Calculated properties

* stibnite antimony trisulfide [#62], carriers: electrons: full matrix elements in PBEsol, on HSE06's bands μe from full e–ph matrix elements 32 cm2/V·s
* hexagonal rubidium indium oxide (RbInO2) [#194], carriers: electrons: full matrix elements in PBEsol, on HSE06's bands μe from full e–ph matrix elements 160 cm2/V·s
* CsCl-type thallium bromide, carriers: electrons: full matrix elements in PBEsol, on HSE06's bands μe from full e–ph matrix elements 51 cm2/V·s
* rocksalt zinc oxide [#225], carriers: electrons: full matrix elements in PBEsol, on HSE06's bands μe from full e–ph matrix elements 410 cm2/V·s
* 2H-lead iodide, carriers: electrons: full matrix elements in PBEsol, on HSE06's bands μe from full e–ph matrix elements 45 cm2/V·s
* orthorhombic intermetallic K2ZnPb [#63], carriers: electrons: full matrix elements in PBEsol, on HSE06's bands μe from full e–ph matrix elements 95 cm2/V·s
* orthorhombic potassium gold antimonide (K2AuSb) [#63], carriers: electrons: full matrix elements in PBEsol, on HSE06's bands μe from full e–ph matrix elements 95 cm2/V·s
* RbInSe2 [I4/mcm], carriers: electrons: full matrix elements in PBEsol, on HSE06's bands μe from full e–ph matrix elements 160 cm2/V·s